[r2SCAN+rVV10] substrate-free HfO2 film with a thickness of 8 cation layers, cut parallel to the (011) plane of the polar Pca21 crystal, polar axis c, 1×2 cell, with 3 × (OH⁻ added on the positive face and H⁺ added on the negative face) per 74 Å² cell (remark: not checked against measurements; it may have no barrier to the lower form; only metastable): d_avg(OH–cation) for 2-fold coordination at the positive polar surface = 2.23 Å, average QTAIM charge of OH with 2 cation neighbors at the surface with positive polarization charge = -0.71 e
[rev-vdW-DF2] MoOBr3* → MoOBr2* + Br* on the Si-terminated Mo5Si3(110) surface (remark: this method puts whole depositions too far uphill): energy change of the surface reaction, each species adsorbed on its own = -0.88 eV
[binary-encounter-Bethe (BEB) theory on G0W0 levels//ωB97X-D3(BJ)] gaseous SiMe3(NMe2), name: (dimethylamino)trimethylsilane (DMATMS) (remark: not checked against measurements): total ionisation cross section σ_ion for 10 eV electrons = 0.274 Å², total ionisation cross section σ_ion for 12 eV electrons = 0.862 Å², total ionisation cross section σ_ion for 15 eV electrons = 2.86 Å², total ionisation cross section σ_ion for 20 eV electrons = 7.98 Å², total ionisation cross section σ_ion for 30 eV electrons = 15.2 Å², total ionisation cross section σ_ion for 50 eV electrons = 20.8 Å²
[rev-vdW-DF2] single gallium adatom on a bare MgO(100) surface (remark: the same calculation in r2SCAN+rVV10 missed its lab check on barriers): surface migration energy by the hopping mechanism, easiest direction = 0.067 eV
[DFT (r2SCAN)] diffusion of copper along the Σ3 (111)[1-10] symmetrical tilt grain boundary in face-centered cubic rhodium (remark: this method missed its lab check): Q along [1-10] (formation + migration) = 3.11 eV, Q along [11-2] (formation + migration) = 3.11 eV, activation energy difference relative to bulk diffusion, along the easiest direction = -0.33 eV, segregation-corrected activation energy difference, Q_gb + E_seg − Q_bulk (easiest direction) = -0.43 eV
[LAK on r2SCAN geometries] amorphous phase of In-Ga-Zn-O with 2:1:3 cation stoichiometry, In atom (neighbours O at 2.07, 2.20, 2.25 and 2.36 Å; H at 1.76 Å; nearest metal In at 3.29 Å; 1.76 Å from the defect) at an O vacancy holding two H (charge 0; as two H on metals; the missing O was bonded to 3 In and 1 Zn; nearest metals In at 2.0 Å, Zn at 2.3 Å, In at 2.5 Å, In at 2.5 Å and Zn at 2.6 Å) (remark: such values missed their lab check, which had only other elements; a learned potential made the glass): ¹¹⁵In nuclear quadrupole coupling constant (C_Q) = -458 MHz, quadrupolar asymmetry parameter η_Q = 0.07
[DFT (r2SCAN)] BN (space group No. 216), carbon–carbon defect pair (C_B–C_B), in its lowest form at each charge (remark: the pair may not be bound; not checked against measurements): lowest principal value of the defect elastic dipole, q = +2, Fermi energy at the valence-band maximum (expansion positive) = -4.9 eV, middle principal elastic dipole moment at charge +2, Fermi level at VBM (sign convention: positive expands the crystal) = -4.3 eV, P_1 in the +2 charge state for E_F = E_v (elastic dipole principal values ordered P_1 ≥ P_2 ≥ P_3, positive for dilatation of the crystal) = -3.8 eV
[LC-ωPBE-D3(BJ)/SMD//B3LYP-D4 with no outer waters] the aqueous equilibrium [Ir(H2O)6]³⁺ + C3H2O4²⁻ ⇌ [Ir(C3H2O4)(H2O)4]⁺ + 2 H2O, ligand, in any protonation state: malonate (remark: the same calculation in ωB97M-V/SMD missed its lab check; the method's mean absolute error on like measurements is 10.4 log units): binding constant expressed as log10 K at 25 °C = 27.3
[DD-RSH-CAM] zircon-type ZrSiO4, interstitial tantalum (Ta_i) (remark: a lower state may be missing; a charge may not be stable; this method missed its lab check on levels): zero-phonon line for electron capture in charge state +4 = 4.00 eV, lattice relaxation energy for electron capture by the +4 charge state = 0.91 eV, mean phonon energy of the q → q − 1 electron-capture transition with q = +4 = 87 meV, Huang–Rhys factor S (lower bound, electron capture, q = +4) = 10.4, classical electron capture barrier for charge state +4 = 2.63 eV, luminescence band maximum for radiative capture of an electron by the defect with charge +4 = 3.09 eV
[optB88-vdW//rev-vdW-DF2] HCl adsorbed on Si-terminated MnP-type RhSi(011) (axes b < a < c) precovered with 8.8 Cl per nm², 1.58 nm² cell (remark: the same calculation in rev-vdW-DF2 missed its lab check on clean surfaces): energy of adsorption (negative = exothermic) = -0.23 eV
[PBE0-D3(BJ) on r2SCAN+rVV10 geometries] glassy GeO2, one He atom, at one cell's lowest site, centred 3.21 Å from the nearest atom of the undisturbed glass, closest contact He to O 3.21 Å (remark: not checked against measurements; a learned potential made the glass): energy of solution from the gas phase (negative if energetically favourable) = -0.04 eV
[HSE06 ΔSCF on r2SCAN geometries] non-crystalline Ga-Zn oxide of metal composition Ga:Zn = 1:5, O atom (neighbours Zn at 1.92 Å (which has 4 O), Zn at 1.94 Å (4 O), Zn at 1.98 Å (4 O); 2.41 Å from the defect) at interstitial H (charge -1; as H on metal; nearest metals Zn at 1.7 Å, Zn at 1.7 Å, Zn at 2.2 Å, Zn at 2.8 Å and Zn at 3.4 Å) (remark: not checked against measurements; a learned potential made the glass; usually not the lowest form at this charge; without the cell's charged background, about 0.2 eV higher per unit of positive charge): O 1s core-level binding energy shift relative to the O average in the defect-free film = -1.08 eV
[r2SCAN+rVV10] Ge(100)-(2×1), with one I on each dimer atom, etch step (*Ge)2(*GeI)GeI + HF(g) → (*Ge)2(*GeI)GeF + HI(g) (HF replacing I), 1.28 nm² cell: zero-point vibrational energy correction to the barrier from the adsorbed state = -0.12 eV, difference in zero-point vibrational energy between the transition state and the separated reactants = -0.08 eV, ΔZPE of adsorption before reaction = 0.03 eV, ZPVE correction to ΔE_rxn (separated products relative to separated reactants) = -0.07 eV
[r2SCAN+rVV10] Si0.5Ge0.5(100), with OH on each dimer's Si and H on its Ge, on alternate sides of the row, surface O atom (bonded to Si, and to In of the adsorbate; level with the adsorbate-free surface's top heavy atom) beside the adsorbed product of the step O-H* + InMe3 → O-InMe2* + CH4, coverage 0.82 per nm² (remark: one random arrangement of the alloy; the product may have lower forms): O–Si bond length = 1.60 Å, r(O_surf–In_ads) = 2.08 Å
[binary-encounter-Bethe (BEB) theory on G0W0 levels//ωB97X-D3(BJ)] gaseous IrMe(CO), name: carbonyl(methyl)iridium (remark: not checked against measurements): electron-impact ionization rate constant (Maxwellian EEDF, T_e = 2 eV) = 9.8e-16 m³/s, electron-impact ionization rate constant (Maxwellian EEDF, T_e = 3 eV) = 5.6e-15 m³/s, electron-impact ionization rate constant (Maxwellian EEDF, T_e = 5 eV) = 2.8e-14 m³/s, electron-impact ionization rate constant (Maxwellian EEDF, T_e = 10 eV) = 1.2e-13 m³/s
[HSE06 on r2SCAN geometries] non-crystalline In-Zn oxide of metal composition In:Zn = 1:1, O atom (bonded to 3 In and 1 Zn; 2.94 Å from the defect) at an O vacancy (charge 0; the missing O was bonded to 2 In and 2 Zn; nearest metals In at 1.7 Å, In at 2.0 Å, Zn at 2.1 Å, Zn at 2.5 Å and In at 3.6 Å) (remark: such values missed their lab check; a learned potential made the glass): C_Q(¹⁷O) = -2.64 MHz
[B3LYP-D4/C-PCM] intermediate in the aqueous oxidation of the Si-H bond of SiH(SiH3)2-H (a cluster model of silicon) by HO2⁻, 4 further explicit waters, etchant at 1 mol/L, multistep oxidation; at this point: adduct: Si(central)–H(leaving) bond length = 1.495 Å, internuclear separation R(Si–O) of the new bond = 1.950 Å, angle between the newly formed bond and the leaving-group bond = 88 degrees
[ωB97M-V/SMD//B3LYP-D4] NH3-aided breaking of the Si-H bond of SiH3-H by H2O under aqueous conditions, 3 further explicit waters, etchant at 1 mol/L, associative path (remark: this method missed its lab check; in ωB97M-V/SMD it lies below a neighboring minimum, so is no barrier from that side): Gibbs free energy change at 25 °C from the isolated reactants to the third transition state (transfer of hydrogen) = 78.9 kJ/mol
[LAK with a full core hole on r2SCAN geometries] amorphous phase of In-Ga-Zn-O with 5:1:3 cation stoichiometry, O atom (of a hydroxyl; neighbours Zn at 2.10 Å (which has 5 O), In at 2.16 Å (6 O), In at 2.23 Å (5 O); H at 0.977 Å; 0.98 Å from the defect) at interstitial H (charge +1; as a hydroxyl; nearest metals Zn at 2.4 Å, Zn at 2.5 Å, Zn at 2.5 Å, In at 2.6 Å and In at 2.7 Å) (remark: such values missed their lab check; a learned potential made the glass; the structure isn't a minimum in HSE06; includes a lasting rearrangement of the glass): change in oxygen K-edge X-ray absorption onset energy from that of the same atom without the defect = 1.93 eV, O K-edge XAS spectral centroid relative to that of the same atom in the absence of the defect = 0.87 eV
[DFT (r2SCAN)] wurtzite AlN (space group No. 186), hafnium–silicon defect pair (Hf_Al–Si_Al), charge 0, C1 symmetry, local vibrational mode: the only one, mostly of atoms other than the defect's Si, in a phonon gap (remark: its lab check passed, but had no case like this): ²⁸Si→³⁰Si isotope shift of the harmonic frequency for the defect's Si atom = -1.4 cm-1
[hybrid DFT (HSE06)] InGaZnO4 (space group No. 10), interstitial nitrogen (N_i), Ga and Zn ordered in rows, charge 0, spin 1/2, about Cs symmetry, nucleus: N with 1 O at 1.34 Å, 1 Ga at 1.91 Å and 1 In at 2.18 Å, part of the defect and with the most spin: ¹⁴N Fermi contact hyperfine constant = 30.1 MHz, ¹⁴N anisotropic hyperfine constant b (A∥ = a + 2b) = 38.4 MHz, ¹⁴N quadrupole coupling constant e²qQ/h = -5.11 MHz, electric field gradient asymmetry parameter = 0.64, Voronoi spin population of the atom = 0.748 electrons, integrated s spin density inside the atomic PAW sphere = 0.020 electrons
[HSE06-D3(BJ)//r2SCAN+rVV10] bare GaAs(110), reaction N2H4 → NHNH2* + H* (dissociative adsorption), 1.35 nm² cell (remark: r2SCAN+rVV10 missed its lab check on barriers): activation energy from the adsorbed state = 1.94 eV, saddle-point energy relative to the separated reactants = 0.50 eV, ΔE‡_rev = 1.01 eV
[ωB97M-V/SMD//B3LYP-D4] aqueous oxidation of the Si-Si bond of Si(OH)-Si at a corner of a ten-atom cage cut from silicon and capped with H, as on a (111) face (a cluster model of silicon) by peracetic acid with HF, 3 further explicit waters, etchant at 1 mol/L, its parts already together, an alternative to the lowest path found, one-step oxidation (remark: this method missed its lab check): effective activation Gibbs energy at 25 °C (maximum rise above the lowest preceding minimum, reactants included) = 95.2 kJ/mol
[DFT (r2SCAN)] amorphous phase of In-Ga-Zn-O with 1:2:1 cation stoichiometry, O vacancy with one H 3.4 Å away (charge 0; as H on metal; the missing O was bonded to 1 In, 2 Ga and 1 Zn; the metals nearest to the vacant site are In at 1.8 Å, Zn at 2.0 Å, Ga at 2.5 Å, Ga at 3.2 Å and Ga at 3.3 Å) (remark: not checked against measurements; a learned potential made the glass; this form is never the stable one in HSE06): rms width of the whole ESR spectrum from In, Ga and H hyperfine coupling = 516.8 mT, rms EPR linewidth ΔB_rms (whole pattern, In, Ga and H hyperfine structure, top-contributing nucleus left out) = 6.6 mT, spin participation number divided by the number of atoms in the cell (N ≈ 170) = 0.030